DFT results

| crystal | symmetry | theory | remark | result |
|---|---|---|---|---|
| LuAlB2O6 | R-3 | r2SCAN+D3(BJ)-ATM | doubtful | hole mass (harmonic mean over directions) 2.289 m_e |
| AlFeB2O6 | R-3 | PBEsol+U | not the ground state | hole mass (harmonic mean over directions) 1.143 m_e; largest spin moment on one atom 4.342 μB |
| Al7P5As2 | R3m | DFT (PBEsol) | - | hole mass (harmonic mean over directions) 0.394 m_e; shear modulus (Hill average) 43.83 GPa; Young's modulus (Hill average) 111.7 GPa; elastic constant C11 149.5 GPa; elastic constant C12 53.53 GPa |
| RbLiWO4 | I-4 | r2SCAN meta-GGA | doubtful | hole mass (harmonic mean over directions) 4.598 m_e |
| K2NaVO8 | I-42m | mTASK | doubtful | hole mass (harmonic mean over directions) 4.776 m_e |
| Na4H3F | I4/mmm | r2SCAN+SOC | - | hole mass (harmonic mean over directions) 1.527 m_e |
| FrK3Br4 | Cmmm | r2SCAN+SOC | doubtful | hole mass (harmonic mean over directions) 1.369 m_e |
| BaSrCdB2O6 | Cm | vdW-DF-C09 | doubtful | hole mass (harmonic mean over directions) 1.454 m_e |
| ordered CdSe0.25S0.5Te0.25 | Cm | DFT (PBEsol) | doubtful: the gap is so narrow that the bands may be inverted | hole mass (harmonic mean over directions) 0.153 m_e |
| ordered KNa0.5Li0.5S | P-4m2 | DFT-LDA | doubtful | hole mass (harmonic mean over directions) 1.201 m_e |
| NaH3N3C3O3Cl | R3m | DFT (PBEsol) | doubtful | hole mass (harmonic mean over directions) 5.127 m_e |
| Ba3MgO4 | Pm-3m | mTASK | - | hole mass (harmonic mean over directions) 0.839 m_e |
| CaTlSbCl6 | P312 | MVS | - | hole mass (harmonic mean over directions) 1.280 m_e |
| LiTlS | P3m1 | SCAN+rVV10 | - | hole mass (harmonic mean over directions) 0.414 m_e |
| La3BiS3 | C2/m | r2SCAN meta-GGA | - | hole mass (harmonic mean over directions) 0.418 m_e |
| Li4Ag3AuS4 | C2/m | EV93 | - | hole mass (harmonic mean over directions) 0.529 m_e |